Computed values

At the DFT (PBEsol) level, an isolated sheet of Hf₂ZrSe₆ shows an EA of 5.10 eV.
According to DFT (PBEsol), In₄Al₂Sb₂PN₃ in Pm has a mean atomic volume of 20.3 Å³/atom.
At the PBE+U level, Co₄InAlO₇ in P6₃/mmc shows a ΔE_f of -1.83 eV/atom.
At the DFT (PBEsol) level, a sheet of NbOBrI (remark: doubtful) shows a directionally averaged hole effective mass (harmonic mean) of 3.556 m_0.
According to DFT (PBE), PbCdTe₂ in R3m has a ρ of 5.671 g cm⁻³, a mean NN distance of 2.942 Å, a length of lattice vector a of 4.709 Å, a unit-cell parameter c of 26.29 Å and an average Te-site bond length (first coordination sphere) of 2.977 Å.
According to MACE-MPA-0 (machine-learned potential), AlB₂P₃ in Amm2 (remark: doubtful: it includes the strain energy of another functional's geometry) has a ΔE_f of 0.12 eV/atom.
According to DFT (PBEsol), RbFeZr2O6 in Amm2 (remark: not the ground state; doubtful) has an electron band mass of 4.49 m_0.
According to rev-vdW-DF2, BiVC₂ in P3m1 has a density of states N(E) averaged over approximately E_F ± 0.4 eV of 0.426 states/eV per atom.
At the DFT (PBE) level, HfNiSi₂ in Pmma shows a density of states N(E) averaged over approximately E_F ± 0.2 eV of 0.436 states/eV per atom.
According to WC, RhCuAl₂ in P4/mmm (+2% (001) biaxial strain, out-of-plane dimension fixed) has a density of states N(E) averaged over approximately E_F ± 0.2 eV of 0.338 states/eV per atom and a ⟨v_F⟩ of 6.539 10⁵ m/s.
At the DFT (PBEsol) level, ordered Si₀.₅Ge₂.₅N₄ in Pm shows a length of lattice vector a of 8.008 Å, a unit-cell parameter b of 3.067 Å, a unit-cell parameter c of 8.023 Å, a ρ of 4.891 g cm⁻³, a mean NN distance of 1.815 Å and a β (conventional cell) of 119.9 °.
At the PET-MAD-S 1.6 (machine-learned potential) level, Ag₆GaSn in Pmm2 (-1.5% equibiaxial strain in (001)) shows a mean atomic volume of 17.7 Å³/atom.
According to vdW-DF-cx, YGa3N4 in Pc has an electron band mass of 0.21 m_0.
According to DFT-LDA, VCl₂ in C2/m (-3% (001) biaxial strain, out-of-plane dimension fixed) has a net magnetic moment μ of 0.00 Bohr magnetons per atom.
At the DFT (PBEsol) level, TiO₂ in P3₂21 shows an electron band mass of 1.15 m_0. When TiO2 (anatase, I41/amd) is measured, the electron mass is 1 m_e (single crystal).
According to DFT (PBEsol), CoPdNi₂Ge₄ in Pm has a smallest first-neighbour distance of palladium of 2.408 Å and a maximum first-shell bond length around palladium of 2.858 Å.
According to DFT (PBEsol), ZnSc₂Se₂Te₂ in C2 has a ΔE_f of -0.92 eV/atom.
According to PBE+D3(BJ), TiReS₂Se₂ in R3m has a ρ of 6.793 g cm⁻³, a mean NN distance of 2.448 Å, a length of lattice vector a of 3.325 Å, a unit-cell parameter c of 34.94 Å and a mean distance between the titanium site and the 6 closest atoms of 2.478 Å.
According to DFT (PBE), Ga₂Al₂P₃As in Cm (+1.5% [001] uniaxial strain, lateral dimensions fixed) has a calculated E_g of 1.08 eV.
At the r2SCAN meta-GGA level, rock-salt CaTe in Fm-3m shows an electron band mass of 0.36 m_0.
According to DFT (PBE), TaWO₄ in Cmmm has a mean atomic volume of 11.7 Å³/atom.
At the DFT (PBEsol) level, Pt3Ni5Si4 in P3m1 shows a ΔE_f of -0.57 eV/atom.
At the DFT (PBE) level, TiSnS₄ in I-4m2 (at 3 GPa) shows a volumetric strain of -5.001 %.
According to DFT (PBE), Ga₂AlAsSb₂ in Imm2 has a mean atomic volume of 27.9 Å³/atom.
According to DFT (PBEsol), ordered Ge₀.₈₇₅Sn₀.₁₂₅ in P3m1 (+1% equibiaxial strain in (0001)) has a (0001) out-of-plane strain of -0.479 %.
According to DFT (PBE), FeNi₂O₃ in P-3m1 (+1.6% (10-10) biaxial strain, out-of-plane dimension fixed) (remark: not the ground state) has a density of states N(E) averaged over approximately E_F ± 0.2 eV of 0.748 states/eV per atom, a spin polarization near E_F of -67.33 % and a maximum atom-resolved spin moment of 3.681 Bohr magnetons.
At the DFT (PBEsol) level, ScGeSe₂I in I-4m2 (-2.4% equibiaxial strain in (001)) shows a (001) out-of-plane strain of 1.639 %.
At the DFT (PBEsol) level, ordered Sn₀.₅Si₀.₅C in P3m1 (-2.25% (0001) biaxial strain, out-of-plane dimension fixed) shows a strain energy per atom of 18.66 meV/atom and an average in-plane stress (tensile positive) of -10.67 GPa.
At the DFT-LDA level, Ru2Co3Al5 in P-6m2 shows a net magnetic moment μ of 0.13 Bohr magnetons per atom.
According to WC, Zn₂InAl₃O₈ in R-3m has a directionally averaged hole effective mass (harmonic mean) of 1.792 m_0.
At the DFT (PBEsol) level, MnGeN₂ in P3m1 (remark: not the ground state) shows a net magnetic moment μ of 0.58 Bohr magnetons per atom.
At the PBE+D3(BJ) level, NbW₃S₅Se₃ in Pm (+2.25% (001) biaxial strain, out-of-plane dimension fixed) shows a strain energy per atom of 13.91 meV/atom and an average in-plane stress (tensile positive) of 5.300 GPa.